According to r²SCAN+rVV10, the band of the Si-H stretch of SiH3 bonded to Si (2 modes per cell) at the reacting site after the step Si2H6(g) → Si2H5* + H* (at two bonded surface atoms (bare Ge and bare Ge)) on otherwise H-terminated Si(110) (supercell cross-section 1.3 nm²) (remark: the product may have lower forms) has an intensity-weighted mean harmonic frequency of 2207 1/cm, a Morse-corrected vibrational frequency of 2130 1/cm and a harmonic frequency with H replaced by D of 1583 1/cm.
According to r²SCAN+rVV10, a loss peak (mostly the O-H stretch of OH bonded to Si; the lower in wavenumber of 2 such) in the infrared difference spectrum (after less before, reacting groups only, field normal to the surface, 20 cm-1 line width) of the step O-H* + SiPh(OMe)3 → O-SiPh(OMe)2* + MeOH on amorphous SiO2 surface carrying 4.1 × 10¹⁴ OH/cm² (supercell cross-section 1.5 nm²) (remark: such values missed their lab check in r2SCAN+rVV10; one small patch, and a learned potential made the glass; the product may have lower forms) has a harmonic vibrational frequency of 3832 1/cm.